DFT results

[r²SCAN ΔSCF on r²SCAN+rVV10 geometries] fluorinated monoclinic HfO₂(1̄11) surface (18.3 F/nm²), surface F atom (bonded to Hf; 0.5 Å below the adsorbate-free surface's top heavy atom) beside intact adsorbed NH3, at a coverage of 0.76/nm² (remark: its lab check passed, but had no case like this; the surface is metastable, as it has a lower form; a bond of the surface opens): F 1s core-level binding energy (CLBE, from the surface's pre-adsorption vacuum level, aligned to one measured peak) = 691.21 eV
[DD-RSH-CAM] cristobalite-like GeSe₂ (I4̄2d, #122), point defect Sr_{Ge} (remark: a charge may not be stable; a further charge may be stable): q_max (stable charge states) = 4 e
[detailed balance with unit sticking on optB88-vdW//rev-vdW-DF2] CH3NC(CH3)NCH2 adsorbed on Ni/Si-terminated NiSi(010) (axes b < a < c) (remark: the same calculation in rev-vdW-DF2 missed its lab check on binding energies): log10(kd/s⁻¹) for desorption at 200 °C = -19.9, log10(kd/s⁻¹) for desorption at 300 °C = -13.0, log10(kd/s⁻¹) for desorption at 400 °C = -8.1
[DFT (r2SCAN)] amorphous oxide of In and Zn in the atomic ratio 5:1, O atom (bonded to 3 In and 1 Zn; 3.62 Å from the defect) at interstitial H (charge -1; as a hydroxyl; nearest metals Zn at 2.5 Å, Zn at 2.6 Å, In at 2.7 Å, In at 2.7 Å and In at 2.8 Å) (remark: not checked against measurements; a learned potential made the glass; it may ionize in a larger cell; metals trap two of the electrons, and in HSE06 such forms are almost never as stable as charge +1; without the cell's charged background, about 0.2 eV higher per unit of positive charge; with the core hole its sign may differ): O 1s binding energy shift in the initial-state approximation, relative to the O mean in the pristine film = 0.24 eV, initial-state ΔBE(O 1s) vs. the same atom without the defect = -0.08 eV
[rev-vdW-DF2//r²SCAN+rVV10] bare W(100) following fluorine adsorption, 5.0 × 10¹⁴ cm⁻² F added, removal of one surface atom as WF(g), A = 0.80 nm² per surface cell (remark: not checked against measurements; an upper bound; r2SCAN+rVV10's magnetism here may be an artefact): lowest removal energy found among the sites, with any ligands supplied by the surface = 8.66 eV
[r²SCAN ΔSCF on r²SCAN+rVV10 geometries] clean Mo(110) surface, Co atom (in C5H5Co; bonded to 5 C, and to 4 Mo of the surface) of the adsorbed product of the step CoCp2 → Co(C5H5)* + C5H5*, at a coverage of 0.89/nm² (remark: not checked against measurements; the product may have lower forms; less sure for a transition metal in a compound): core-level Co 2p3/2 binding-energy shift (relative to Co bonded to 7 C in gaseous CoCp(CO)2, after adding the adsorbate-free surface's work function) = -3.28 eV, initial-state part of the Co 2p3/2 shift (relative to Co bonded to 7 C in gaseous CoCp(CO)2, after adding the adsorbate-free surface's work function) = -0.01 eV, final-state (screening) part of the Co 2p3/2 shift (relative to Co bonded to 7 C in gaseous CoCp(CO)2, after adding the adsorbate-free surface's work function) = -3.27 eV
[DFT (PBEsol)] Sn at the coherent interface of Ir(111) with Ru(0001), one solute atom per 0.77 nm², matched at 1:1 surface cells, rotated by 0°, Ru strained by 0.5% and 0.5% (remark: the same calculation in r2SCAN missed its lab check; an idealized interface, with no sites tried inside the Ru; the conductor would break within itself first): Rice-Wang change in work of separation per solute atom, solute on the Ru fracture surface (negative if embrittling) = -1.83 eV
[hybrid DFT (HSE06)] SiO₂ on (001) silicon, O atom (bonded to 2 Si at 1.63 to 1.64 Å with an angle of 149°; 1.6 Å from the defect's centre; 0.7 Å into the Si from the interface) at a Si dangling bond (backed by two Si and one O) (charge 0; spin moment 1 μB; 1.3 Å into the Si from the interface) in a stack (remark: one small model of the interface): ground-state O partial charge from intrinsic atomic orbitals = -0.88 e
[rev-vdW-DF2] alpha-cristobalite SiO₂ (101) surface carrying 4.9 × 10¹⁴ single silanols/cm², band of the O-H stretch of OH bonded to Si (one mode per cell) at the reacting site before the step O-SiMe3* + ZnEt2 → O-ZnEt* + SiMe3Et (earlier: SiMe3(NMe2) binds at O-H and loses NMe2 as HNMe2), A_cell = 1.6 nm² (remark: such values missed their lab check in r2SCAN+rVV10): ω_harm = 3653 cm⁻¹
[DD-r²SCAN] wurtzite AlN (P63mc), Ga on Al's site next to a vacancy of Al, net spin 1 μB at charge -2 and 0 μB at charge -3, in a metastable form at charge -2 (remark: such values missed their lab check): luminescence band width at 0 K for capture of an electron by the defect with charge -2 = 0.54 eV, emission FWHM at 0 K for hole capture in charge state -3 = 0.50 eV
[r²SCAN with semicore states] amorphous In-Ga-Zn oxide (In:Ga:Zn = 5:1:6), O atom (bonded to 1 Ga and 3 Zn at 1.89 to 2.12 Å), defect-free, quenched sample 6 (remark: such values missed their lab check; a learned potential made the glass): ¹⁷O quadrupolar coupling constant C_Q = -2.20 MHz
[optB88-vdW//rev-vdW-DF2] HCO on Ru(0001) with 1.3 DMBD nm⁻² preadsorbed, 1.59 nm² cell, dmbd: 2,3-dimethylbutadiene (remark: the same calculation in rev-vdW-DF2 missed its lab check on clean surfaces; an adsorbed state may be short-lived; the clean surface's cell may differ in width): adsorption energy relative to that on the clean surface (positive = destabilized) = -0.01 eV
[DFT (r2SCAN)] cubic Sc₂O₃, F_{O}-Mg_{Sc} pair, most favourable atomic arrangement for each defect charge (remark: the pair may not be bound; not checked against measurements): lowest of the three principal elastic dipole components, charge -2, Fermi level pinned to the VBM (positive = lattice dilation) = 2.5 eV, intermediate principal component of the defect elastic dipole in charge state -2, Fermi energy at the valence-band maximum, positive for a defect that expands the host = 5.9 eV, highest principal component of the elastic dipole tensor, P_max (charge state -2, Fermi level at the valence band maximum, positive for expansion of the host) = 6.1 eV
[LC-ωPBE-D3(BJ)/SMD//B3LYP-D4] attack by H₂F₃⁻(aq) on the SiON model cluster Si(OSiH₃)₂(NH₂)-NHSiH₃ with rupture of the Si–N bond, 1 M etchant, 3 more waters treated explicitly, associative channel (remark: this method missed its lab check): Gibbs free energy of the fourth transition state (Si-N bond cleavage) relative to the separated reactants at 25 °C = -27.7 kJ mol⁻¹, ΔGPC relative to isolated reactants (T = 25 °C) = -89.8 kJ mol⁻¹
[r²SCAN+rVV10] SnS-type PbSnSSe monolayer with Sn and Se on top and Pb and S on the bottom, second-lowest form kept from a search in a 2×2 cell, on the polar form's lattice, space group Cmm2 (remark: not checked against measurements; only roughly relaxed, and may have returned to the polar or another known form): total energy with respect to the polar structure = 6.00 meV per 4-atom cell, magnitude of the potential step across it = 0.78 V, vertical centre-to-centre distance between the highest and lowest atoms = 2.82 Å
[rev-vdW-DF2] CH4 adsorbed on Sc/Si-terminated ScSi(010) (axes c < a < b): d_max(C-H) within the adsorbate = 1.11 Å